DFT results

formula  system  theory  remark  result
a shorted capacitor of polar (Pca21) ZrO2 (001) between Co-ended CoSi2(001) electrodes  8 cation planes thick, fluorite-type CoSi2 strained to fit the film, abrupt single-domain model, polarization counted from cubic fluorite  r2SCAN+rVV10  not checked against measurements  second in-plane principal strain ε2 of the electrode lattice-matched to the film (tension positive) -4.7 %; upper principal value of the electrode's lattice-mismatch strain when fitted to the film (positive if stretched) -0.7 %
single W atom on freestanding pristine monolayer HfS2 in the 1T phase  adsorption site, 48-atom periodic sheet  HSE06+rVV10 on r2SCAN+rVV10 geometries  -  E_HOMO − E_vac (atom side) -6.04 eV; bottom empty electronic level, measured from the vacuum level on the side where the atom sits -4.40 eV
amorphous SiO2 with 4.1 OH/nm²  bis(ethylcyclopentadienyl)ruthenium adsorbed on a full inhibitor layer of butanoic acid (bound by nPrCOOH + OH* → C4H7O2* + H2O; 3.4 per nm²), less one molecule per cell,, 1.45 nm² supercell, gas pressure 10 Pa  transition-state theory on rev-vdW-DF2//r2SCAN+rVV10  not checked against measurements; one patch of a glass that a learned potential made; the slab has a lower form; with estimated vibrations  log10 of the equilibrium site occupancy (fraction of sites) by the intact molecule at 250 °C, neglecting reactions -8.4
initially bare wurtzite ZnO(10-10) after replacing 6.0 O per nm² by 2 Cl apiece  reaction O(surface) + Cl2(g) → 2 Cl(surface) + 1/2 O2(g), 1.34 nm² surface cell  rev-vdW-DF2//r2SCAN+rVV10  not checked against measurements  coverage-averaged reaction energy, 0 → this coverage -1.41 eV
interstitial hydrogen in amorphous indium gallium oxide (In:Ga = 3:1)  q = -1, O–H group with O–In = 2.15, 2.34, 2.37 Å and H···O = 2.14 Å to the next O  DFT (r2SCAN)  a learned potential made the glass; this method's wavenumbers just missed their lab check  harmonic ν(O-H) 3588 1/cm; O–H distance 0.975 angstrom; QB(H) 0.59 e
electron-impact fragmentation of NiOF gas into the cation NiF⁺ and the atomic anion O⁻  -  PBE0-D3(BJ)//ωB97X-D3(BJ)  not checked against measurements  Eth (thermochemical, 0 K) 11.71 eV
wurtzite-type ZnO with magnesium substituted on 50% of the cation sites  (0001) thin film, in-plane biaxial strain -2%, one Zn24Mg24O48 quasirandom supercell, homogeneous ferroelectric switching along the path through the planar h-BN-like configuration  DFT (PBEsol)  the same calculation in r2SCAN+rVV10 missed its lab check; real films switch at far lower fields  intrinsic coercive field from the maximum slope of the switching path, forward 31.2 MV/cm; theoretical intrinsic coercivity from the steepest slope of the polarization-reversal path, backward 31.3 MV/cm
the gas-phase reaction N2 → 2 N  -  optB88-vdW//PBE0-D3(BJ)  not checked against measurements  ΔH_rxn at 298 K 972.4 kJ/mol